{"formula": "WMoTe4", "sg": "Pmn21", "case": "sheet, 1 layer", "xc": "DFT-LDA", "average DOS within approximately ±0.2 eV of the Fermi level [states/eV per atom]": 0.175}